crystal	space group	functional	result
CrFe4Pd	F-43m, no. 216	mBEEF	net magnetization 2.57 Bohr magnetons per atom
InGa2Al3P6	P3m1, no. 156	r2SCAN+D3(BJ)-ATM	calculated VBM–CBM gap 1.55 eV